At the HSE06 level, hexagonal Mo1 N2 in P-6m2 (+0.75% biaxial strain parallel to (0001)) shows a calculated smallest direct gap of 1.739 eV.